First-principles data

HSE06 hybrid DFT gives Zn on Ga's site next to a vacancy of Ga in zinc-blende GaAs (space group F-43m) (remark: Zn_Ga–v_Ga can rearrange into a lower defect; v_Ga can rearrange into a lower defect) an association energy for Fermi level in the middle of the gap (> 0 is attractive) of -0.30 eV and an association energy for Fermi level at the conduction band minimum (> 0 is attractive) of -0.84 eV.